| Compound | Case | Theory | Remark | Reaction energy of the ligand's uptake [eV] |
|---|---|---|---|---|
| β-ZrF4(-111) slab | reaction Zr(PMe3)* + PMe3(g) → Zr(PMe3)2* at a top Zr atom (originally bonded to 6 F), 1.80 nm² surface cell | r2SCAN+rVV10 | not checked against measurements; a state may be metastable | -0.68 |
| (100)-oriented δ-ZnCl2 surface | reaction Zn* + TMEDA(g) → Zn(TMEDA)* (TMEDA = tetramethylethylenediamine) at a top Zn atom (originally bonded to 4 Cl), 1.82 nm² surface cell | ωB97M-V//r2SCAN+rVV10 | not checked against measurements | -1.19 |
| amorphous-phase Al2O3, θ(F) = 7.2 nm⁻² | reaction Al* + F* + HCl(g) → AlCl* + HF(g) at a top Al atom (originally bonded to 2 O and 2 F), 1.11 nm² surface cell | r2SCAN+rVV10 | not checked against measurements; one patch of a glass that a learned potential made; the surface is metastable, as it has a lower form | 0.24 |
| m-ZrO2(-111) fluorinated to 18.0 F per nm² | reaction Zr* + NH3(g) → Zr(NH3)* at a top Zr atom (originally bonded to already come out onto the surface, 6.4 Å from its site, and has 6 F), reconstructed surface, 1.33 nm² cell | RPBE//r2SCAN+rVV10 | not checked against measurements; includes a rearrangement of the surface; the surface has many rebuilt forms, and lower ones may exist; the surface is metastable, as it has a lower form | 0.42 |
| InF3(01-12) | reaction In* + F* + H2(g) → InH* + HF(g) at a top In atom (originally bonded to 6 F), 1.17 nm² cell | rev-vdW-DF2//r2SCAN+rVV10 | not checked against measurements; a state may be metastable | 1.12 |
| amorphous AlF3 | reaction Al(HCOO)2* + F* + HCOOH(g) → Al(HCOO)3* + HF(g) at a top Al atom (originally bonded to 5 F), 1.39 nm² cell | r2SCAN+rVV10 | not checked against measurements; a state may be metastable; one site of one small amorphous model | -0.18 |
| surface-fluorinated β-Ga2O3(010), 11.6 F nm⁻² | reaction GaI* + F* + HI(g) → GaI2* + HF(g) at a top Ga atom (originally bonded to 3 F and 2 O), 1.37 nm² surface cell | r2SCAN+rVV10 | not checked against measurements; a state may be metastable; the surface is metastable, as it has a lower form | 0.45 |
| NiF2(110) | reaction Ni* + F* + Hhfac(g) → Ni(hfac)* + HF(g) at a top Ni atom (originally bonded to 5 F), 1.20 nm² cell | ωB97M-V//r2SCAN+rVV10 | not checked against measurements | -0.91 |
| β-Si3N4(0001) with 6.0 F and 6.0 NH per nm² | reaction Si* + F* + HI(g) → SiI* + HF(g) at a top Si atom (originally bonded to 3 N and 1 F), 1.50 nm² cell | ωB97M-V//r2SCAN+rVV10 | not checked against measurements | 0.84 |
| HfF4(100) surface | reaction HfBr* + F* + SiBr4(g) → HfBr2* + SiFBr3(g) at a top Hf atom (originally bonded to 6 F), 1.52 nm² surface cell | ωB97M-V//r2SCAN+rVV10 | not checked against measurements; a state may be metastable | -0.20 |
| amorphous GaF3 | reaction Ga(CH3)2* + F* + CH4(g) → Ga(CH3)3* + HF(g) at a top Ga atom (originally bonded to 5 F), 1.39 nm² cell | ωB97M-V//r2SCAN+rVV10 | not checked against measurements; a state may be metastable; one site of one small amorphous model | 1.56 |
| SnF4(001) surface | reaction Sn* + F* + HNMe2(g) → Sn(NMe2)* + HF(g) at a top Sn atom (originally bonded to 6 F), 1.65 nm² surface cell | r2SCAN+rVV10 | not checked against measurements | 0.02 |
| NiCl2(10-14) | reaction Ni(PEt3)* + PEt3(g) → Ni(PEt3)2* at a top Ni atom (originally bonded to 5 Cl), 1.44 nm² cell | rev-vdW-DF2//r2SCAN+rVV10 | not checked against measurements; another spin state is close in energy; its electronic state is in doubt | -0.92 |
| fluorine-passivated wurtzite ZnO(10-10) with 11.9 fluorine atoms per nm² | reaction Zn* + THF(g) → Zn(THF)* at a top Zn atom (originally bonded to 4 F and 1 O), 1.34 nm² surface cell | RPBE//r2SCAN+rVV10 | not checked against measurements; the surface is metastable, as it has a lower form | 0.23 |
| m-HfO2(-111) fluorinated to 18.3 F per nm² | reaction Hf(py)* + pyridine(g) → Hf(py)2* (py = pyridine) at a top Hf atom (originally bonded to already come out onto the surface, 6.3 Å from its site, and has 6 F), reconstructed surface, 1.31 nm² cell | RPBE//r2SCAN+rVV10 | not checked against measurements; crowded by its periodic images; the surface has many rebuilt forms, and lower ones may exist; the surface is metastable, as it has a lower form | -0.89 |
| bare bixbyite Y2O3(111) | reaction Y(hfac)2* + Hhfac(g) → Y(hfac)3* + H* (on O) at a top Y atom (originally bonded to 5 O), 1.94 nm² cell | ωB97M-V//r2SCAN+rVV10 | not checked against measurements; a state may be metastable | -2.74 |
| LaF3(0001) | reaction La* + NH3(g) → La(NH3)* at a top La atom (originally bonded to 9 F), 1.33 nm² cell | r2SCAN+rVV10 | not checked against measurements | -0.94 |
| YF3(010) surface | reaction Y* + F* + CH4(g) → Y(CH3)* + HF(g) at a top Y atom (originally bonded to 8 F), 1.66 nm² surface cell | HSE06-D3(BJ)//r2SCAN+rVV10 | not checked against measurements | 2.80 |
| MnCl2(10-14) surface | reaction Mn* + TMEDA(g) → Mn(TMEDA)* (TMEDA = tetramethylethylenediamine) at a top Mn atom (originally bonded to 5 Cl), 1.58 nm² surface cell | RPBE//r2SCAN+rVV10 | not checked against measurements | -0.10 |
| α-cristobalite SiO2(101) with 4.9 F per nm² | reaction Si* + F* + HI(g) → SiI* + HF(g) at a top Si atom (originally bonded to 3 O and 1 F), 1.63 nm² cell | HSE06-D3(BJ)//r2SCAN+rVV10 | not checked against measurements | 0.53 |
| amorphous-phase HfO2, θ(F) = 6.7 nm⁻² | reaction Hf* + F* + SiCl4(g) → HfCl* + SiFCl3(g) at a top Hf atom (originally bonded to 5 F and 1 O), 1.19 nm² surface cell | r2SCAN+rVV10 | not checked against measurements; one patch of a glass that a learned potential made; the surface is metastable, as it has a lower form | -0.33 |
| CoCl2(10-14) surface | reaction Co(CH3CN)* + CH3CN(g) → Co(CH3CN)2* at a top Co atom (originally bonded to 5 Cl), 1.49 nm² surface cell | r2SCAN+rVV10 | not checked against measurements | -0.66 |
| adsorbate-free anatase TiO2(101) | reaction Ti(HCOO)2* + HCOOH(g) → Ti(HCOO)3* + H* (on O) at a top Ti atom (originally bonded to 5 O), 1.55 nm² surface cell | rev-vdW-DF2//r2SCAN+rVV10 | not checked against measurements; a state may be metastable | -0.61 |
| bare bixbyite-type In2O3(111) | reaction InCl3(NMe3)* + NMe3(g) → InCl3(NMe3)2* at a top In atom (originally bonded to 5 O), 1.78 nm² surface cell | RPBE//r2SCAN+rVV10 | not checked against measurements; a state may be metastable | 1.29 |
| CaF2(111) surface | reaction Ca(hfac)* + F* + Hhfac(g) → Ca(hfac)2* + HF(g) at a top Ca atom (originally bonded to 7 F), 1.52 nm² surface cell | r2SCAN+rVV10 | not checked against measurements | -0.19 |
| CuI(110) surface | reaction Cu* + I* + HNMe2(g) → Cu(NMe2)* + HI(g) at a top Cu atom (originally bonded to 3 I), 1.52 nm² surface cell | rev-vdW-DF2//r2SCAN+rVV10 | not checked against measurements; includes a rearrangement of the surface | 1.32 |
| amorphous form of HfF4 | reaction HfH2* + F* + H2(g) → HfH3* + HF(g) at a top Hf atom (originally bonded to 6 F), 1.39 nm² surface cell | RPBE//r2SCAN+rVV10 | not checked against measurements; includes a rearrangement of the surface; one site of one small amorphous model | 1.44 |
| bare Cu2O(111) | reaction Cu* + CH3OH(g) → Cu(OCH3)* + H* (on O) at a top Cu atom (originally bonded to 1 O), 1.24 nm² cell | rev-vdW-DF2//r2SCAN+rVV10 | not checked against measurements; its electronic state is in doubt | -0.47 |
| CuO(111) at zero adsorbate coverage | reaction Cu(hfac)* + Hhfac(g) → Cu(hfac)2* + H* (on O) at a top Cu atom (originally bonded to 3 O), 1.39 nm² surface cell | RPBE//r2SCAN+rVV10 | not checked against measurements; a state may be metastable; crowded by its periodic images; its electronic state is in doubt; r2SCAN+rVV10 distorts this crystal's cell | 0.90 |